A neutral vacancy on the Mg sublattice in ordered Mg1.5Cd1.5Rh (space group R3m) (Mg-rich) was studied in DFT (r2SCAN), where its E_form equals -0.06 eV.
A neutral Cd vacancy in Cd5Te4Se (space group I-4) (Cd-rich) was studied in r2SCAN+rVV10, where its E_form equals 2.91 eV.
Within r2SCAN+rVV10, a neutral vacancy on the Bi sublattice in BiCuOSe (space group P4/nmm) (Bi-rich) is found to have an E_form of 1.24 eV.
A neutral vacancy on the N sublattice in Ba3InN (space group C2/m) (N-rich) was studied in r2SCAN+rVV10, where its E_form equals 1.49 eV.
Within DFT (r2SCAN), a neutral vacancy on the O sublattice in NaNb2O4 (space group Pbcm) (O-rich) is found to have an E_form of 5.27 eV.
Within DFT (r2SCAN), a neutral N vacancy in Hf3TaN2 (space group Cmcm) (N-rich) is found to have an E_form of 3.33 eV.
Within DFT (r2SCAN), a neutral vacancy on the Sc sublattice in YSc5Pd6 (space group P4/mmm) (Sc-rich) is found to have an E_form of 2.13 eV.
A neutral vacancy on the O sublattice in α-quartz SiO2 (O-rich) was studied in DFT (r2SCAN), where its E_form equals 5.70 eV.
Within DFT (r2SCAN), a neutral vacancy on the Ag sublattice in AgHgS (space group P21/c) (Ag-rich) is found to have an E_form of 0.79 eV.
Within DFT (r2SCAN), a neutral vacancy on the Ag sublattice in GdAg2Au (space group Pmmn) (Ag-rich) is found to have an E_form of 0.66 eV.
Within HSE06+D3, a neutral S vacancy in YInS3 (space group P21/m) (S-rich) is found to have an E_form of 2.41 eV.
A neutral vacancy on the La sublattice in La2GaSe (space group Cmcm) (La-rich) was studied in DFT (r2SCAN), where its E_form equals 2.34 eV.
A neutral vacancy on the Hf sublattice in HfSnO4 (space group P2/c) (Hf-rich) was studied in DFT (r2SCAN), where its E_form equals 17.06 eV.
Within r2SCAN+rVV10, a neutral Te vacancy in ScSbTe3 (space group Pnma) (Te-rich) is found to have an E_form of 1.73 eV.
Within r2SCAN+U, a neutral O vacancy in BaCd2V2O8 (space group P-3) (O-rich) is found to have an E_form of 3.90 eV.
Within DFT (r2SCAN), a neutral vacancy on the S sublattice in 1T-PtS2 (S-rich) is found to have an E_form of 2.00 eV.
A neutral vacancy on the O sublattice in MgNiSi2O6 (space group C2/c) (O-rich) was studied in r2SCAN+U, where its E_form equals 5.90 eV.
A neutral vacancy on the Zn sublattice in UPt2Zn4 (space group P42/mnm) (Zn-rich) was studied in DFT (r2SCAN), where its E_form equals 1.23 eV.
Within r2SCAN+U, a neutral vacancy on the O sublattice in SrLaFeSnO6 (space group Pc) (O-rich) is found to have an E_form of 4.93 eV.
A neutral vacancy on the Te sublattice in ZnInAsTe (space group R3m) (Te-rich) was studied in DFT (r2SCAN), where its E_form equals 3.07 eV.
A neutral O vacancy in Ba3Sr4O7 (space group R-3m) (O-rich) was studied in DFT (r2SCAN), where its E_form equals 6.69 eV.
Within DFT (r2SCAN), a neutral vacancy on the Ta sublattice in M-type GdTaO4 (Ta-rich) is found to have an E_form of 14.40 eV.
Within DFT (r2SCAN), a neutral vacancy on the N sublattice in ZrNbN (space group P4/nmm) (N-rich) is found to have an E_form of 3.72 eV.
A neutral vacancy on the Te sublattice in Y5GeTe5 (space group C2/m) (Te-rich) was studied in r2SCAN+rVV10, where its E_form equals 4.29 eV.
Within DFT (r2SCAN), a neutral vacancy on the O sublattice in Bi4O3(BO3)2 (space group P21/c) (O-rich) is found to have an E_form of 3.51 eV.
A neutral vacancy on the Al sublattice in Ga2AlAsTe3 (space group P1) (Al-rich) was studied in DFT (r2SCAN), where its E_form equals 3.09 eV.
Within DFT (r2SCAN), a neutral vacancy on the Sc sublattice in Sc2TiO5 (space group Cmc21) (Sc-rich) is found to have an E_form of 12.46 eV.
Within DFT (r2SCAN), a neutral O vacancy in GdNiO3 (space group Pnma) (O-rich) is found to have an E_form of 2.61 eV.
Within DFT (r2SCAN), a neutral vacancy on the Ba sublattice in KBaPO4 (space group Pnma) (Ba-rich) is found to have an E_form of 10.70 eV.
A neutral O vacancy in CaCdO2 (space group R-3m) (O-rich) was studied in DFT (r2SCAN), where its E_form equals 4.77 eV.
A neutral vacancy on the O sublattice in Gd2BiO2 (space group I4/mmm) (O-rich) was studied in DFT (r2SCAN), where its E_form equals 6.21 eV.
Within r2SCAN+rVV10, a neutral vacancy on the Se sublattice in In2GeSe (space group I41/amd) (Se-rich) is found to have an E_form of 1.41 eV.